Task: estimate the GW (G0W0@r²SCAN) result for BiPTe2I2 [Pm].
Answer: computed band gap 1.19 eV

Q: What does r²SCAN give for Al2IrRu2Ti [Cmmm]?
A: The formation energy is -0.94 eV per atom.

Task: estimate the PET-MAD-S 1.6 (machine-learned potential) result for Cs2HgPo2 [C2/m] (+1.5% uniaxial strain along [001], other dimensions held).
Answer: energy relative to the unstrained cell 2.757 meV/atom and uniaxial stress, positive in tension 0.267 GPa

Task: estimate the SevenNet-l3i5 (machine-learned potential) result for La2TeS [R-3m].
Answer: elastic constant C44 42.02 GPa, Poisson's ratio (Hill average) 0.321, longitudinal speed of sound in a polycrystal 3.861 km/s, transverse speed of sound in a polycrystal 1.984 km/s and elastic Debye temperature 213.7 K

Task: estimate the r²SCAN result for In3AlP4 [P-43m] (-1% uniaxial strain along [111]).
Answer: lowest optical phonon at the zone centre (negative if imaginary) 69.50 cm⁻¹, mean electronic relative permittivity 8.900 and long-wavelength refractive index (mean over directions) 2.983

Q: What does GGA-PBEsol give for PdBaP [P6_3/mmc]?
A: The volume is 23.5 Å³ per atom.

Q: What does rVV10 give for ScCsS2 [P6_3/mmc] (-4.5% uniaxial strain along [1-100], other dimensions held)?
A: The lowest optical phonon at the zone centre (negative if imaginary) is 50.93 cm⁻¹.

Task: estimate the HSE result for NbFr2SeBr5 [I4mm].
Answer: electron effective mass 1.75 electron masses

Q: What does PET-OMat-S (machine-learned potential) give for BaKSb [P4/nmm] (remark: without LO-TO splitting)?
A: The highest zone-center phonon is 119 cm⁻¹.

Task: estimate the r²SCAN result for ScYCa4S6 [C2/m].
Answer: formation energy -2.35 eV per atom

Task: estimate the MS2 result for AlSrSi2 [P-3m1].
Answer: computed band gap 0.00 eV

Task: estimate the PET-OMat-S (machine-learned potential) result for Sb3Ga2PAs4 [Imm2] (remark: without LO-TO splitting).
Answer: highest zone-center phonon 294 cm⁻¹